Simulation summary

DFT-PBEsol predicts that a (110) slab of SnOsNbLi [F-43m, cubic] (8.9-Å-thick slab) has a work function of 4.16 eV.

vdW-DF3-opt1 predicts that a (10-10) slab of CuHf6Te2 [P-62m, hexagonal] (6.5-Å-thick slab) has a work function of 3.88 eV.

MS-PBEl gives the (101) surface of LaIn6 [P4/nbm] (7.8 Å film) a work function of 3.87 eV.

DFT-PBEsol predicts that a (100) slab of CuAg [P4/nmm, tetragonal] (8.5-Å-thick slab) has a work function of 4.40 eV.

DFT (r2SCAN) gives a (110) slab of Al4Ga4Mg5 [I4/m, tetragonal] (7.7-Å-thick slab) a work function of 3.82 eV.

HISS predicts that a (100) slab of orthorhombic lanthanum titanium trioxide [Pnma, orthorhombic] (8.4-Å-thick slab) has a work function of 2.97 eV.

DFT-PBEsol predicts that a (100) surface slab of FeMnYGe2 (~8 Å thick) has a work function of 4.17 eV.

hybrid DFT (HSE06) gives a (001) slab of CoMoGe [Pnma, orthorhombic] (10.4-Å-thick slab) a work function of 4.44 eV.

v2-sregTM predicts that a (110) slab of AlIrTiMg [F-43m, cubic] (13.1-Å-thick slab) has a work function of 4.15 eV.

hybrid DFT (HSE06) predicts that a (111) film of Pt (about 9 Å thick) has a work function of 5.83 eV.

DFT (r2SCAN) predicts that the (100) surface of ScNiC2 [P4/nmm] (8.3 Å film) has a work function of 3.73 eV.

DFT (r2SCAN) gives a (100) slab of GaNiTa [I4mm, tetragonal] (11.4-Å-thick slab) a work function of 4.13 eV.

DFT-PBEsol gives the (100) surface of InAlS2 [I4/mcm] (11.7 Å film) a work function of 5.17 eV.

DFT (r2SCAN) predicts that a (010) surface slab of Ru2Si (ca. 8 Å thick, outermost ruthenium exchanged for cobalt) (remark: doubtful) has a work function of 4.53 eV.

DFT (r2SCAN) predicts that a (001) surface slab of AgPd6Fe2 (with a thickness of about 8 Å, orientation given in the ordered crystal's own axes) has a work function of 4.26 eV.

hybrid DFT (HSE06) gives a (110) slab of In4CuY5 [P4/mmm, tetragonal] (4.9-Å-thick slab) a work function of 3.19 eV.

r2SCAN+D3(BJ) gives a 2D form of Ti2TaHfSe8 [C2/m, monoclinic] (2-layer) a work function of 5.18 eV.

hybrid DFT (HSE06) predicts that a (0001) slab of tricopper silicide [P63/mmc, hexagonal] (4.1-Å-thick slab) has a work function of 4.64 eV.

DFT (LDA) predicts that a (11-20) slab of Ti4CP2N [P-3m1, trigonal] (7.8-Å-thick slab) has a work function of 4.09 eV.

DFT-PBEsol gives a (110) slab of ZnCu2Au [Pmm2, orthorhombic] (10.8-Å-thick slab) a work function of 4.94 eV.

hybrid DFT (HSE06) gives a (0001) surface slab of NiCo2Ta (~12 Å thick, indexed on the ordered crystal's axes, outermost Co replaced by Ir) (remark: doubtful) a work function of 5.54 eV.

DFT (r2SCAN) predicts that the (100) surface of Hf2In4Ga [P4/mbm] (10.0 Å film) has a work function of 3.91 eV.

hybrid DFT (HSE06) gives a (110) slab of Au2InSb [P4/mmm, tetragonal] (11.2-Å-thick slab) (remark: doubtful) a work function of 4.40 eV.

r2SCAN+D3(BJ)-ATM gives a (001) slab of Cu4Ag [C2/m, monoclinic] (4.1-Å-thick slab) a work function of 4.30 eV.